DFT results

## ZrSnS2Te2 (P-3m1), neutral Zr vacancy, 24-atom cell, from the pure elements
rev-vdW-DF2 results
E_f: 5.50 eV

## Ag3PSe4 (P-43n), Sn(P) defect, 1 in 4
optB88-vdW results
remark: doubtful: it includes the strain energy of another functional's geometry
ΔE_sub: -0.53 eV

## AuLa5Rh2 (Fmmm), Ru(Rh) defect, 1 in 8
r²SCAN results
ΔE_sub: 0.80 eV

## Ag4Au5Zn4 (I4/m), (110) face, 7.1 Å film
r²SCAN results
work function φ: 3.99 eV

## InO8RbW2 (P-3m1), Ta(W) defect, 1 in 6
r²SCAN results
total spin moment ms of the cell: 1 μB
largest local spin magnetic moment μ_spin: 0.540 μB

## AsB4P2Sb (R3m), V(P)^0 defect (site 2 of 2), 72-atom cell
HSE results
remark: doubtful
total spin moment ms of the cell: 0.500 μB
largest local spin magnetic moment μ_spin: 0.138 μB

## Cd4S7TeZn4 (Pm)
r²SCAN results
calculated largest gap near EF: 0.877 eV
calculated HOMO-LUMO energy gap ΔEHL: 0.877 eV

## Ca4PBr5 (C2/m), Sb substituting for P, 1 in 4
r²SCAN+D3(BJ) results
ΔE_sub: 1.01 eV

## Nb3Pt2Ti4, thin film exposing the (10-10) face, about 8 Å thick (on the ordered crystal's own axes)
r²SCAN results
near-Fermi-level density of states (DOS, window half-width ≈ 0.2 eV): 0.827 states/eV per atom

## La2YPt4Ga3 (C222), neutral Ga-on-Pt antisite (site 3 of 3), 30-atom cell
GGA-PBEsol results
near-Fermi-level density of states (DOS, window half-width ≈ 0.4 eV): 0.643 states/eV per atom

## ordered Hg0.75Zn0.25Se (I-42m), Al(Hg) defect (site 2 of 2), 1 in 12
r²SCAN results
ΔE_sub: -1.17 eV

## InPt5 (P-62m), Zn(Pt) defect (next to 2 In and 10 Pt), 1 in 30
HSE results
remark: doubtful: it includes the strain energy of another functional's geometry
ΔE_sub: -1.21 eV